Calculated properties

| Formula | Case | Theory | Remark | Result |
|---|---|---|---|---|
| the gas-phase ligand exchange Al(CH3)2Cl + SiH2Cl2 → AlH(CH3)Cl + SiHCl2CH3 | - | r2SCAN-D4//ωB97X-D3(BJ) | not checked against measurements | 298 K reaction enthalpy -10.2 kJ mol⁻¹ |
| gas-phase reaction SiHMe3 + NH3 → SiHMe2(NH2) + CH4 | - | CCSD(T)//PBE0-D3(BJ) | - | ΔH_298K for the reaction -56.4 kJ mol⁻¹ |
| formation of W(OH)Cl5 from WOCl4 and HCl via gas-phase addition | - | PW6B95-D3(BJ)//ωB97X-D3(BJ) | not checked against measurements | 298 K reaction enthalpy 26.0 kJ mol⁻¹ |
| homogeneous gas reaction SiH(CH3)3 + H → SiH(CH2)(CH3)2 + H2 (abstraction by H) | - | CCSD(T)//ωB97X-D3(BJ) | - | 298 K reaction enthalpy -12.5 kJ mol⁻¹ |
| gas-phase reaction HfCl4 + Si(NH2)(OSiH3)3 → Hf(NH2)Cl3 + SiCl(OSiH3)3 | second reactant: a molecular model of an amino group on oxide; surface modeled: silicon oxynitride | PBE0-D3(BJ)//ωB97X-D3(BJ) | not checked against measurements; the pair has a much lower bound form, so the molecule may stay on the site instead | 298 K reaction enthalpy 46.1 kJ mol⁻¹ |
| gas-phase reaction cymene → cyclo[C(CH3)CHCHC(CHCH3)CHCH] + CH3 | cymene: p-cymene | r2SCAN-D4//PBE0-D3(BJ) | - | ΔH_298K of reaction 276.8 kJ mol⁻¹ |
| the gas-phase ligand exchange ScBr3 + BH3 → ScHBr2 + BH2Br | - | ωB97M-V//ωB97X-D3(BJ) | not checked against measurements | 298 K reaction enthalpy 126.6 kJ mol⁻¹; reaction Gibbs energy Δ_rG at 100 °C and 1 bar 115.0 kJ mol⁻¹; reaction Gibbs energy Δ_rG at 200 °C and 1 bar 111.3 kJ mol⁻¹; reaction Gibbs energy Δ_rG at 300 °C and 1 bar 107.3 kJ mol⁻¹; reaction Gibbs energy Δ_rG at 400 °C and 1 bar 103.2 kJ mol⁻¹ |
| metathesis reaction RuF5 + SiH2Cl2 → RuClF4 + SiH2ClF in the gas phase | - | PW6B95-D3(BJ)//ωB97X-D3(BJ) | not checked against measurements | 298 K reaction enthalpy -110.6 kJ mol⁻¹ |
| the gas-phase reaction Al(N(CH3)2)2(acac) → Al(N(CH3)2)(CH3N)(acac) + CH3 | acac: acetylacetonate | ωB97M(2)//PBE0-D3(BJ) | not checked against measurements | ΔH_298K of reaction 370.3 kJ mol⁻¹ |
| gas-phase ligand exchange Ru(Me-amd)2(CO)2 + Si2H6 → RuH(Me-amd)(CO)2 + CH3NC(CH3)N(CH3)SiH2SiH3 | Me-amd: N,N'-dimethylacetamidinate | ωB97M-V//ωB97X-D3(BJ) (ωB97X-V for some structures) | not checked against measurements | 298 K reaction enthalpy 6.2 kJ mol⁻¹; reaction Gibbs energy Δ_rG at 100 °C and 1 bar -4.6 kJ mol⁻¹; reaction Gibbs energy Δ_rG at 200 °C and 1 bar -8.3 kJ mol⁻¹; reaction Gibbs energy Δ_rG at 300 °C and 1 bar -12.2 kJ mol⁻¹; reaction Gibbs energy Δ_rG at 400 °C and 1 bar -16.2 kJ mol⁻¹ |
| gas-phase reaction AlH2Br → AlH2 + Br | - | optB88-vdW//PBE0-D3(BJ) | not checked against measurements | ΔH_298K of reaction 415.1 kJ mol⁻¹ |
| gas-phase reaction SiH3CH2CHCH2 → CH2CCH2 + SiH4 | - | optB88-vdW//PBE0-D3(BJ) | not checked against measurements | ΔH_298K of reaction 139.6 kJ mol⁻¹ |
| gas-phase reaction CoI2 → Co + I2 | - | r2SCAN+rVV10//PBE0-D3(BJ) | not checked against measurements; spin-orbit coupling is treated only roughly | ΔH_298K of reaction 424.6 kJ mol⁻¹ |
| gas-phase reaction Hf(NMe2)3(NiPr2) → HfH(NMe2)3 + iPrN=CMe2 | - | ωB97M-V//PBE0-D3(BJ) | not checked against measurements | ΔH_298K for the reaction 168.6 kJ mol⁻¹; G(products) − G(reactants) at 298 K and 1 bar 109 kJ mol⁻¹; G(products) − G(reactants) at 500 K and 1 bar 67 kJ mol⁻¹; G(products) − G(reactants) at 700 K and 1 bar 25 kJ mol⁻¹ |
| the gas-phase reaction Si(NEt2)4 + H2S → Si(NEt2)3(SH) + HNEt2 | - | r2SCAN-D4//PBE0-D3(BJ) | not checked against measurements | ΔH_298K for the reaction -8.8 kJ mol⁻¹ |
| the gas-phase abstraction MoOF4 + SiCl3 → MoOF3 + SiCl3F | - | r2SCAN-D4//ωB97X-D3(BJ) | the same calculation in ωB97M-V missed its lab check on transition metals' reaction enthalpies | 298 K reaction enthalpy -157.3 kJ mol⁻¹ |
| gas-phase reaction CH3N(CH3)CH2CHCH2 → CH3N(CH3)CHCHCH2 + H | - | PBE0-D3(BJ) | not checked against measurements | ΔH_298K of reaction 302.1 kJ mol⁻¹; reaction entropy change, ΔS_r, at 298 K and 1 bar 122 J/(mol K) |
| gas-phase reaction Sc(Me-amd)Cp2 → ScHCp2 + CH3NC(CH3)NCH2 | Me-amd: N,N'-dimethylacetamidinate | ωB97M-V//PBE0-D3(BJ) | not checked against measurements | ΔH_298K of reaction 323.6 kJ mol⁻¹ |
| the gas-phase reaction Ru(cymene)(chd) → Ru(cymene) + chd | chd: 1,3-cyclohexadiene, cymene: p-cymene | optB88-vdW//PBE0-D3(BJ) | not checked against measurements | ΔH_298K of reaction 366.1 kJ mol⁻¹ |
| gas-phase reaction PdCp(allyl) + H2O → PdCp(OH) + propene | - | PBE0-D3(BJ) | not checked against measurements; a ground state's spin is unsure | ΔH_298K for the reaction 154.5 kJ mol⁻¹; ΔS(298 K, 1 bar) for the reaction 57 J/(mol K) |
| gas-phase reaction TaMe5 + NH3 → TaMe4(NH2) + CH4 | - | PBE0-D3(BJ) | not checked against measurements | ΔH_298K for the reaction -106.9 kJ mol⁻¹; ΔS(298 K, 1 bar) for the reaction -5 J/(mol K) |
| the gas-phase reaction Ru(EtCp)(dmpd) → Ru(dmpd) + EtCp | dmpd: 2,4-dimethylpentadienyl | RPBE//PBE0-D3(BJ) | not checked against measurements | ΔH_298K of reaction 408.0 kJ mol⁻¹ |
| gas-phase reaction PH2(tBu) + H2O → PH(tBu)(OH) + H2 | - | ωB97M-V//PBE0-D3(BJ) | not checked against measurements | ΔH_298K for the reaction 5.9 kJ mol⁻¹; G(products) − G(reactants) at 298 K and 1 bar 14 kJ mol⁻¹; G(products) − G(reactants) at 500 K and 1 bar 19 kJ mol⁻¹; G(products) − G(reactants) at 700 K and 1 bar 23 kJ mol⁻¹ |
| formation of RhH3(CO)3 from RhH(CO)3 and H2 by gas-phase oxidative addition | - | ωB97M-V//ωB97X-D3(BJ) | this method missed its lab check on transition metals' reaction enthalpies | 298 K reaction enthalpy -21.9 kJ mol⁻¹; reaction Gibbs energy Δ_rG at 100 °C and 1 bar 26.4 kJ mol⁻¹; reaction Gibbs energy Δ_rG at 200 °C and 1 bar 39.7 kJ mol⁻¹; reaction Gibbs energy Δ_rG at 300 °C and 1 bar 53.1 kJ mol⁻¹; reaction Gibbs energy Δ_rG at 400 °C and 1 bar 66.5 kJ mol⁻¹ |
| gas-phase reaction Bi(OEt)3 + NH3 → Bi(NH2)(OEt)2 + EtOH | - | PBE0-D3(BJ) | not checked against measurements | ΔH_298K for the reaction 32.5 kJ mol⁻¹; ΔS(298 K, 1 bar) for the reaction 27 J/(mol K) |
| gas-phase conversion of RuF5 to Ru(SiH3)F4 via silylation by Si2H6 with release of SiH3F | - | PW6B95-D3(BJ)//ωB97X-D3(BJ) | not checked against measurements; spin-contaminated; a species has a lower, rearranged form; a species is a high-lying doublet, not what would really form | 298 K reaction enthalpy -241.5 kJ mol⁻¹ |
| gas-phase reaction MoHBr5 → MoBr4 + HBr | - | PBE0-D3(BJ) | not checked against measurements | ΔH_298K for the reaction -101.9 kJ mol⁻¹; ΔS(298 K, 1 bar) for the reaction 142 J/(mol K) |
| the gas-phase reaction InEt2(hmds) → InHEt(hmds) + C2H4 | hmds: bis(trimethylsilyl)amido | ωB97M(2)//PBE0-D3(BJ) | not checked against measurements | ΔH_298K for the reaction 109.4 kJ mol⁻¹ |
| gas-phase reaction Rh(allyl)(CO)2 + NH3 → Rh(NH2)(CO)2 + propene | - | ωB97M(2)//PBE0-D3(BJ) | not checked against measurements | ΔH_298K for the reaction 123.3 kJ mol⁻¹ |
| formation of RhH(SiH3)Cl(CO) from RhCl(CO) and SiH4 by gas-phase oxidative addition | - | PBE0-D3(BJ)//ωB97X-D3(BJ) | the same calculation in ωB97M-V missed its lab check on transition metals' reaction enthalpies | 298 K reaction enthalpy -175.2 kJ mol⁻¹ |
| protonolysis reaction TiI4(g) + H2O2(g) → Ti(OOH)I3(g) + HI(g) | - | r2SCAN-D4//ωB97X-D3(BJ) | the same calculation in ωB97M-V missed its lab check on transition metals' reaction enthalpies | 298 K reaction enthalpy -26.0 kJ mol⁻¹ |
| the gas-phase reaction Ir(EtCp)(CO)2 + H2 → IrH(CO)2 + EtCpH | - | r2SCAN-D4//PBE0-D3(BJ) | not checked against measurements | ΔH_298K for the reaction 202.5 kJ mol⁻¹ |